Computed values

crystal & case & theory & remark & result \\
\hline
a free-standing (100) film of 8 cation layers cut from tetragonal (P42/nmc) ZrO2 & indexed on a 3.6 × 3.6 × 5.2 Å cell, with 3 × (O replaced by NH) on each face per 37 Å² cell & r2SCAN on r2SCAN+rVV10 geometries & not checked against measurements; it may have no barrier to the lower form; rough, as the bare film leaves this phase; only metastable & energy of reaction of the bare film with NH$_{3}$ to release H$_{2}$O, per O replaced by NH (exothermic if negative) 1.171 eV \\
a free-standing (110) film of 2 cation layers cut from tetragonal (P42/nmc) HfO2 & indexed on a 3.6 × 3.6 × 5.2 Å cell, with 2 × (O replaced by 2 F) on each face per 26 Å² cell & r2SCAN on r2SCAN+rVV10 geometries & not checked against measurements; the film left that phase as it relaxed, and what it became depends on the search; the bare film was held to its symmetry & reaction energy ΔE$_{r}$ of the pristine film with HF, releasing H$_{2}$O, per O replaced by 2 F (negative if favourable) -3.755 eV \\
freestanding (100)-oriented Hf$_{0.5}$Zr$_{0.5}$O$_{2}$ thin film 2 cation layers thick, cut from the ferroelectric orthorhombic Pca2_1 phase & P ∥ c, alternating Hf/Zr planes, 2 H$_{2}$O(ads)/26 Å² on each face & one-shot HSE06 on r2SCAN+rVV10 orbitals and geometries & the same calculation in r2SCAN+rVV10 missed its lab check; rough, as the bare film leaves this phase & ΔE$_{ads}$ per H$_{2}$O vs. the bare slab (exothermic if negative) -0.988 eV \\